Computed values

Cs₂Ce₂SeS₃ (space group P3m1) was studied in r2SCAN+rVV10, where its 300 K effective density of valence-band states NV equals 1.7e+21 cm^-3, its splitting between the top valence band and the next same-spin band equals 1.91 eV and its E_VBM − E_VBM(opposite spin) equals 0.02 eV.

CrF₅ (space group C2/c) was studied in r2SCAN+U+rVV10, where its 300 K effective density of valence-band states NV equals 1.3e+21 cm^-3, its splitting between the top valence band and the next same-spin band equals 0.00 eV and its E_VBM − E_VBM(opposite spin) equals 1.15 eV.

Na₂CuVF₇ (space group Pnma) was studied in r2SCAN+U, where its 300 K effective density of valence-band states NV equals 1.8e+20 cm^-3, its splitting between the top valence band and the next same-spin band equals 0.00 eV and its E_VBM − E_VBM(opposite spin) equals 1.17 eV.

Rb₂MnVF₆ (space group Fm3̄m) was studied in r2SCAN+U, where its 300 K effective density of valence-band states NV equals 3.7e+21 cm^-3, its splitting between the top valence band and the next same-spin band equals 0.00 eV and its E_VBM − E_VBM(opposite spin) equals 2.08 eV.

Within r2SCAN+U, NiCoFeO₄ (space group Imma) is found to have a 300 K effective density of valence-band states NV of 1.4e+20 cm^-3, a splitting between the top valence band and the next same-spin band of 0.11 eV and an E_VBM − E_VBM(opposite spin) of 0.66 eV.

Within r2SCAN+U, BaMoF₇ (space group P2₁/m) is found to have a 300 K effective density of valence-band states NV of 1.1e+21 cm^-3, a splitting between the top valence band and the next same-spin band of 0.00 eV and an E_VBM − E_VBM(opposite spin) of 2.28 eV.

YRuF₆ (space group R3̄) was studied in r2SCAN meta-GGA, where its 300 K effective density of valence-band states NV equals 1.3e+21 cm^-3, its splitting between the top valence band and the next same-spin band equals 0.00 eV and its E_VBM − E_VBM(opposite spin) equals 0.43 eV.

NiRhF₆ (space group Fm3̄m) was studied in r2SCAN+U, where its 300 K effective density of valence-band states NV equals 8.1e+20 cm^-3, its splitting between the top valence band and the next same-spin band equals 0.00 eV and its E_VBM − E_VBM(opposite spin) equals 0.29 eV.